Calculated properties

dissociative electron ionisation of an isolated PF₃ molecule giving neutral PF₂, F⁺ and 2 outgoing electrons was studied in CCSD(T)//ωB97X-D3(BJ) (remark: not checked against measurements), where its thermochemical onset at 0 K equals 22.97 eV.
Within r2SCAN-D4//PBE0-D3(BJ), the gas-phase reaction SbH2Me → SbH + CH4 (remark: not checked against measurements) is found to have a ΔrH(298 K) of 55.9 kJ/mol.
tetragonal (P42/nmc) Hf0.25Zr0.75O2 with uncompensated vacancies on 4.69% of the O sites (stress-free, one quasi-random Zr24Hf8O61 cell) was studied in r2SCAN (remark: not checked against measurements), where its calculated E_gap (counting any defect levels) equals 1.01 eV.
the gas-phase reaction VO(OH)3 → VO(OH)2 + OH was studied in PBE0-D3(BJ), where its d_reactant(V-O), leaving ligand equals 1.764 angstrom, its Wiberg-Mayer bond order to the leaving group (total) equals 0.95, its relaxed force constant of the bond that breaks equals 410 N/m, its sum of Bader atomic charges over the leaving ligand in the reactant equals -0.51 e and its ΔE_elec for dissociation into unrelaxed fragments equals 422 kJ/mol.